* silylated alpha-cristobalite SiO2 (101) surface, 2.4 O-SiMe3 and 2.4 OH per square nanometer, etch step (*O)Si(CH3)3 + COF2(g) → (*O)SiF(CH3)2 + CH3(COF)(g) (COF2 replacing CH3), in-plane supercell area: 1.63 nm2: r2SCAN+rVV10 (remark: this method missed its lab check on barriers; the saddle may be that of another motion) barrier height measured from the adsorbed state 1.61 eV, saddle-point energy relative to the separated reactants 1.25 eV, activation energy of the reverse reaction, measured from the adsorbed products 3.80 eV, maximum energy climb along the path through desorption, from any state to a later one 1.61 eV
* bare W(110) slab, HfCl4 adsorbed on a full inhibitor layer of 1,3-dimethylimidazol-2-ylidene (bound by IMe → C5H7N2* + ½ H2; 3.4 per nm²), less one molecule per cell,, 1.48 nm² periodic slab model: transition-state theory on r2SCAN+rVV10 (remark: not checked against measurements; a better pose may have been missed; with estimated vibrations) Arrhenius activation energy Ea,des for desorption of the intact molecule, T = 250 °C 0.55 eV, lg(A/s⁻¹) for desorption of the undissociated molecule, T = 250 °C 16.5, decadic logarithm of the molecular desorption rate constant in s⁻¹ at 150 °C 9.9, decadic logarithm of the molecular desorption rate constant in s⁻¹ at 250 °C 11.2, decadic logarithm of the molecular desorption rate constant in s⁻¹ at 350 °C 12.0
* M-phase (P21/c) HfO2 (-111) film with 6 layers of metal ions and vacuum on both sides, 2 substitutional In (Hf site, second cation layer) and 1 V_O per 44 Å² supercell, clean slab: LDA on r2SCAN+rVV10 geometries (remark: not checked against measurements) solution energy (taking up bixbyite In2O3 and giving off monoclinic HfO2) 0.991 eV per In, change in vacuum-level discontinuity on dopant incorporation (surface near the dopants minus remote surface) 0.06 eV
* (Al, F) co-doped rutile TiO2 with 1 Al replacing Ti and 1 F replacing O in 8 formula units, lowest-energy configuration found, (110) film coherently strained to MoO2, space group P1: r2SCAN+rVV10 (remark: not checked against measurements) strain energy E_strain relative to the zero-stress cell 173.9 meV per formula unit, average in-plane normal stress (positive in tension) -5.7 GPa, in-plane epitaxial strain applied through basal lattice constant a (positive for tension) 6.07 %, εin-plane imposed through lattice constant c (tensile strain positive) -5.52 %
* carbon at a Σ3 (112)[1-10] symmetrical tilt grain boundary in face-centered cubic rhodium, interstitial solute, areal density 2.83 nm⁻²: r2SCAN + Landauer transport (remark: this method missed its lab check on pure metals' clean boundaries; may not be converged) impurity-induced excess boundary resistance (resistance × area) 0.013 fΩ m², area-normalized resistance 0.380 fΩ m², mean electron reflectivity 46.8 %, Landauer conductance divided by cross-sectional area 1.230 ×10¹⁵ S/m²
* indium zinc oxide (amorphous, 1 In per 5 Zn), In atom (neighbours O at 2.08, 2.17, 2.18, 2.23, 2.26 and 2.31 Å; nearest metal Zn at 2.85 Å; 4.32 Å from the defect) at an O vacancy (charge +1; the missing O was bonded to 2 In and 2 Zn; nearest metals Zn at 2.0 Å, In at 2.3 Å, Zn at 2.5 Å, In at 2.9 Å and Zn at 3.3 Å): DFT-r2SCAN (remark: a learned potential made the glass; it may ionize in a larger cell; this form is never the stable one in HSE06) s-orbital spin population in the atom's PAW sphere 0.006 electrons, p-electron spin moment of the atom within its PAW sphere 0.001 electrons, d-orbital spin population in the atom's PAW sphere 0.000 electrons
* Cu in Fm-3m, Cu-site Pt impurity at the 60° dislocation (b = 1/2⟨110⟩), b = 1/2⟨110⟩, line direction ⟨110⟩, slip plane (111), defect spacing of 7.6 Å along the line: RPBE on PBEsol geometries (remark: the same calculation in r2SCAN missed its lab check) Eb to the dislocation, positive if attractive 0.09 eV
* amorphous Al2O3 with 7.2 OH per nm², 1-octanethiol adsorbed, 2.22 nm² cell: ωB97M-V//r2SCAN+rVV10 (remark: not checked against measurements; one patch of a glass that a learned potential made; the slab has a lower form) adsorption energy for molecular (undissociated) adsorption, negative if favourable -1.38 eV
* V_O + NH complex near the a-Al2O3/a-InGaZn4O7 interface, 0.1 Å into the a-Al2O3 from interface 1: DFT-HSE06 (remark: one site in one model; the passivant doesn't stay bonded at the defect; not checked against measurements) binding energy of NH at the defect relative to a free NH radical (positive if bound), same charge +1 before and after 4.02 eV, binding energy of NH at the defect relative to a free NH radical (positive if bound), same charge 0 before and after 5.30 eV
* uncovered Ru(0001) surface, reaction Co(C5H5)(CO)* → Co(C5H5)* + CO* (further dissociation; following CoCp(CO)2 → Co(C5H5)(CO)* + CO*; the grafted Co is bonded to three Ru of the surface), 1.01 nm² simulation cell: RPBE//r2SCAN+rVV10 (remark: not checked against measurements; a structure isn't fully relaxed; its electronic state is in doubt) reaction barrier 0.33 eV, reverse activation barrier Ea(rev) 0.12 eV
* InGaZnO4 in the amorphous phase, hydroxyl's O at interstitial H (charge +1): LAK with a full core hole on r2SCAN geometries (remark: such values missed their lab check; a learned potential made the glass; some sites aren't minima in HSE06; some sites include a lasting rearrangement of the glass) photon energy at which the O K-edge cross-section first reaches 0.25 Mb, averaged over the 11 sites bonded to 1 In and 2 Zn (1 eV broadening, calibrated to the measured ZnO peak) 533.73 eV, E_centroid (O K-edge XAS, 528–548 eV, 1 eV broadening, calibrated to expt. ZnO peak, avg. of 61 sites) 539.41 eV, centroid energy Ec of the O K-edge X-ray absorption spectrum (integration window 528–548 eV, 1 eV broadening, measured ZnO peak as energy calibrant, smallest value for 61 sites) 538.94 eV, O K-edge absorption centroid (528–548 eV, 1 eV broadening, calibrated to the measured ZnO peak, maximum over 61 sites) 540.10 eV, 1-standard-deviation spread in the center of gravity of the O K-edge absorption spectrum over 61 sites 0.24 eV, O K-edge XANES centroid over 528–548 eV, mean of the 4 sites coordinated to 1 Ga and 1 Zn, with 1 eV broadening and energies calibrated to the measured ZnO peak 539.33 eV
* wurtzite GaN in P6_3mc, C_i center: DD-RSH-CAM nearest-neighbor C-N distance (charge state +4) 1.21 angstrom, nearest-neighbor C-N distance (charge state +2) 1.16 angstrom, nearest-neighbor C-N distance (charge state +1) 1.23 angstrom, nearest-neighbor C-N distance (charge state 0) 1.31 angstrom, nearest-neighbor C-N distance (charge state -1) 1.39 angstrom
* polar orthorhombic (Pca21) HfO2 with Al on 12.5% of the cation sites and F on 6.25% of the anion sites, stress-free, one quasi-random Hf28Al4O60F4 cell, uniform polarization reversal through the tetragonal structure: DFT (LDA) (remark: the same calculation in r2SCAN+rVV10 missed its lab check; a more distorted form of the stress-free polar phase is lower; the tetragonal structure is distorted; real films switch at far lower fields) homogeneous-switching coercive field from the path's steepest slope, forward 11.8 MV/cm, homogeneous-switching coercive field from the path's steepest slope, backward 10.1 MV/cm
* the gas-phase reaction AlMe2(StBu) → AlMe2 + StBu: ωB97M-V//PBE0-D3(BJ) (remark: not checked against measurements) reaction enthalpy for bond cleavage at 298 K 394.2 kJ/mol, ΔG_rxn at 298 K and 1 bar 343 kJ/mol, ΔG_rxn at 500 K and 1 bar 306 kJ/mol, ΔG_rxn at 700 K and 1 bar 269 kJ/mol
* gaseous AlCl2(dmp), name: dichloro(3-dimethylaminopropyl)aluminium: ωB97M-V//ωB97X-D3(BJ) (remark: not checked against measurements; the ion is at best metastable; a dipole-bound anion wouldn't show in this basis) adiabatic electron affinity (AEA) -0.67 eV
* monoclinic P21/c HfO2 doped with 18.8% Si on the cation sites, cell and ions relaxed to zero stress, single Hf26Si6O64 SQS cell: r2SCAN+rVV10 (remark: the monoclinic phase is strongly distorted) effective coordination number of Si 4.9, mean interatomic distance from Si to its bonded neighbors 1.758 angstrom, effective coordination number of Hf 6.2, mean interatomic distance from Hf to its bonded neighbors 2.100 angstrom, effective coordination number of O 2.6, mean interatomic distance from O to its bonded neighbors 1.982 angstrom